{"formula": "OI-hafnium oxide", "case": "[100] axis strained uniaxially by +2%", "experiment": "unstrained HfO2 (amorphous): band gap = 5.7 eV (electron energy loss spectroscopy)", "xc": "DFT (PBEsol)", "computed band gap Eg [eV]": 4.15}
{"formula": "Eu2Zn7Al", "sg": "P-4m2", "case": "-1% uniaxial strain along [110]", "xc": "HSE06 hybrid DFT", "computed band gap Eg [eV]": 0.00}
{"formula": "Mo2O2ICl7", "sg": "P1", "xc": "M06-SX", "computed band gap Eg [eV]": 1.52}
{"formula": "Al3Ni4La2Si", "sg": "P-4m2", "case": "lattice parameters set to La2Pd4Al3Si values", "xc": "HSE06 hybrid DFT", "computed band gap Eg [eV]": 0.00}
{"formula": "Zn10Au3PdMg2", "sg": "Cm", "xc": "r2SCAN meta-GGA", "computed band gap Eg [eV]": 0.00}
{"formula": "CaBeO2", "sg": "I-42d", "case": "(001) in-plane biaxial strain of +1.5%", "xc": "r2SCAN meta-GGA", "computed band gap Eg [eV]": 5.20}
{"formula": "BiAgSr2", "sg": "P4/mmm", "case": "relaxed from P4/mmm polymorph 2", "xc": "HSE12s", "computed band gap Eg [eV]": 0.00}
{"formula": "Bi2MgN", "sg": "P63/mmc", "xc": "HSE06 hybrid DFT", "computed band gap Eg [eV]": 0.00}